First-principles data

With HISS, we obtain for La2MnAuN [P4/mmm] a largest atomic spin magnetic moment of 3.791 μB.
Calculations on a neutral vacancy on the C sublattice (next to 6 Nb) in cubic ordered Ta₀.₂₅Nb₀.₇₅C [#221] (supercell of 32 atoms) with r2SCAN yield a D(E) averaged from about 0.4 eV below to about 0.4 eV above EF of 0.356 states/eV per atom.
With PBEsol, we obtain for AgGa3Al [P63mc] a lattice parameter along the a axis of 2.966 angstrom, a c of 22.08 angstrom, a D_calc of 6.793 g cm⁻³, an average distance from each atom to its closest neighbor of 2.781 angstrom and a minimum interatomic distance of 2.768 angstrom.
With PET-OMAD-S (machine-learned potential), we obtain for trigonal Ca₂SrTe₃ [#164] a lowest zone-centre optic mode frequency (negative when imaginary) of 68.22 cm^-1.
With PBEsol, we obtain for BeZnS2 [Pmn21] a polycrystalline shear modulus in the Voigt-Reuss-Hill approximation of 46.99 GPa, a VRH-averaged elastic modulus E of 119.4 GPa, a νH of 0.270, a longitudinal wave velocity of the polycrystalline aggregate of 6.554 km/s and a transverse wave speed cT in a polycrystalline solid of 3.678 km/s.
With HSE06, we obtain for trigonal WTiN₂ [#156] a D(E) averaged from about 0.4 eV below to about 0.4 eV above EF of 0.449 states/eV per atom.
With optB86b-vdW, we obtain for a slab model of the (100) surface of WTi₂B₂ (≈9-Å-thick layer, indices in the ordered crystal's lattice basis) a D(E) averaged from about 0.2 eV below to about 0.2 eV above EF of 0.636 states/eV per atom.
Calculations on the (10-10) face of trigonal AlCr₂ [#164] (film 3.5 angstroms in thickness) with HISS yield a calculated energy band gap of 0.00 eV.
With LDA, we obtain for BiAlTe3 [P21/m] (remark: doubtful: it includes the strain energy of another functional's geometry) an E_form of -0.18 eV per atom.
With r2SCAN, we obtain for tetragonal ZnCaBa₄ [#123] a single-crystal elastic constant C33 of 17.39 GPa, a single-crystal elastic constant C44 of 7.69 GPa, a νH of 0.255, a longitudinal wave velocity of the polycrystalline aggregate of 2.440 km/s, a transverse wave speed cT in a polycrystalline solid of 1.399 km/s and a Debye characteristic temperature from elastic data of 124.9 K.
Calculations on W substituting for V in KVCl6 [F-43m] (1 in 4) with HSE06 yield a total spin moment per cell of 1 μB and a largest atomic spin magnetic moment of 0.350 μB.
Calculations on monoclinic Y₂La₄C₃Se₃ [#12] with PET-OMat-S (machine-learned potential) yield a compression modulus of 79 GPa.
Calculations on Al2Ga3NP4 [C2] with LDA (remark: doubtful: it includes the strain energy of another functional's geometry) yield an Al₅NP₄–Ga₅NP₄ mixing energy (I-4 endmembers as reference) of -15.99 meV per atom.
With SevenNet-l3i5 (machine-learned potential), we obtain for monoclinic Cs₂TeO₂F₄ [#12] a polycrystalline shear modulus in the Voigt-Reuss-Hill approximation of 4.34 GPa, a VRH-averaged elastic modulus E of 11.70 GPa, a νH of 0.348, a longitudinal wave velocity of the polycrystalline aggregate of 2.072 km/s, a transverse wave speed cT in a polycrystalline solid of 1.000 km/s and a Debye characteristic temperature from elastic data of 120.7 K.
Calculations on the (11-20) face of hexagonal In₃Ag [#187] (film 6.5 angstroms in thickness) with AM05 (remark: doubtful: the cells may differ in a second way, such as a distortion that only some of them made, so their differences needn't come from the stated change) yield an E_vac − EF of 3.82 eV.
With r2SCAN, we obtain for a neutral Co antisite on the Ge site in cubic CoFe₁₂Ge₃ [#221] (supercell size: 32 atoms, reference: pure elements) (remark: doubtful: it includes the strain energy of another functional's geometry) an energy of formation of -0.79 eV.
With r2SCAN, we obtain for Pb substituting for W in W2B [I4/mcm] (25% Pb) a c of 4.743 angstrom, an average nearest-neighbor distance at the 15-coordinate dopant site of 2.884 angstrom and a volume change per atom of 10.19 %.
With PBEsol, we obtain for the (1 0 0) face of orthorhombic Ga₂AuMgBa [#44] (film 8.9 angstroms in thickness) an E_vac − EF of 3.49 eV.
Calculations on the (11-20) surface of V3Mo2 [R-3m] (8.5 Å film) with PET-MAD-S 1.6 (machine-learned potential) yield a surface energy per unit area of 2.96 J/m2.
With r2SCAN, we obtain for a neutral Al antisite on the Zr site in tetragonal AlZrHf₂ [#123] (supercell size: 32 atoms, reference: pure elements) an energy of formation of -0.26 eV.
Calculations on tetragonal AlZn₃Ca [#107] with r2SCAN yield a D(E) averaged from about 0.2 eV below to about 0.2 eV above EF of 0.389 states/eV per atom.
With r2SCAN, we obtain for a substitutional Sn impurity at the Zn site in orthorhombic ordered Mg₀.₂₅Cd₀.₂₅Zn₀.₅O [#38] (sublattice concentration 1/8) a lattice parameter along the a axis of 3.333 angstrom, a b-axis lattice constant of 7.909 angstrom, a c of 8.259 angstrom, an average nearest-neighbor distance at the 4-coordinate dopant site of 2.153 angstrom and a volume change per atom of 0.753 %.
With HSE06, we obtain for a substitutional Zn impurity at the Al site (site 1 of 5) in tetragonal Al₇AuSr₂ [#99] (sublattice concentration 1/28) a D(E) averaged from about 0.4 eV below to about 0.4 eV above EF of 0.257 states/eV per atom.
Calculations on the (1 1 0) face of cubic SnFeMn₂ [#216] (film 8.4 angstroms in thickness) with PBEsol yield a surface energy per unit area of 2.12 J/m2.
With HSE06, we obtain for a neutral O interstitial in Sr3Ta4O12 [Im-3] (38-atom cell) a D(E) averaged from about 0.4 eV below to about 0.4 eV above EF of 0.110 states/eV per atom.
With HSE12, we obtain for the (1 1 1) face of cubic Rh₆Hf₂C [#225] (film 13.7 angstroms in thickness) an E_vac − EF of 5.11 eV.
With PBEsol, we obtain for a neutral As vacancy (site 6 of 6) in In3Ga4PAs6 [R3m] (42-atom cell) (remark: doubtful: it relaxed to a cell whose proportions differ from the given one's by over 8%) a calculated E_gap (HOMO-LUMO) of 0.000 eV.
With AM05, we obtain for Zn substituting for Al (next to 12 Al) in AuAl7 [Fm-3m] (1 in 56) (remark: doubtful: it includes the strain energy of another functional's geometry) a substitutional energy of 0.26 eV.
With SCAN, we obtain for orthorhombic ordered Ba₀.₅Sr₀.₅PtPb₃ [#38] a D(E) averaged from about 0.4 eV below to about 0.4 eV above EF of 0.379 states/eV per atom.
With HSE06, we obtain for a neutral vacancy on the Zr sublattice (site 1 of 3) in tetragonal AgZr₅ [#123] (Ag-rich environment, 24 atoms per supercell) (remark: doubtful: it includes the strain energy of another functional's geometry) an energy of formation of 2.34 eV.
Calculations on a substitutional Se impurity at the Te site (site 5 of 5) in trigonal ordered Hf₀.₂Ti₀.₈Te₂ [#164] (sublattice concentration 1/30) with optPBE-vdW yield a D(E) averaged from about 0.4 eV below to about 0.4 eV above EF of 0.517 states/eV per atom.
With HISS, we obtain for tetragonal Ga₃Pt₄CaSr₂ [#115] a D(E) averaged from about 0.4 eV below to about 0.4 eV above EF of 0.383 states/eV per atom.